The point defect Mn_Ni in cubic ScNi4Ga (F-43m) (substituted fraction x = 1/16) was studied in OFR2, where its density of states within about 0.4 eV of the Fermi level equals 0.743 states/eV per atom, its spin polarisation near the Fermi level equals -0.59 %, its net spin moment of the cell equals 3.596 μB and its largest spin moment on one atom equals 2.984 μB.
BeTe (F-43m) was studied in AM05, where its volume equals 22 Å³ per atom.
The point defect H_i⁰ in hexagonal LaAl3Ge2 (P63/mmc) (48-atom supercell, referenced to the pure elements) was studied in rev-vdW-DF2 (remark: doubtful: it includes the strain energy of another functional's geometry), where its formation energy equals 0.1 eV.
Within DFT-LDA, the point defect Pb_As in monoclinic Sb2AsS2 (C2/m) (substituted fraction x = 1/6) is found to have a substitution energy of 0.7 eV.